At the transition-state theory on r2SCAN+rVV10 level, the reaction Ru(EtCp)2 → C14H17Ru* + H* (by C-H scission, on the surface's metal atoms; Ru(EtCp)2 = bis(ethylcyclopentadienyl)ruthenium) at a full inhibitor layer of hexanethiol (bound by HexSH → C6H13S* + ½ H2; 5.6 per nm²) on clean (100)-oriented TiN surface (1.78 nm² cell, gas at 10 Pa) (remark: not checked against measurements; from a constrained structure, not a true saddle; its electronic state is in doubt; the final products' energy is unknown; with estimated vibrations) shows a log10(r_net / s⁻¹) per site at 150 °C, competing reactions neglected of -77.5, a log10(r_net / s⁻¹) per site at 250 °C, competing reactions neglected of -62.9 and a log10(r_net / s⁻¹) per site at 350 °C, competing reactions neglected of -52.9.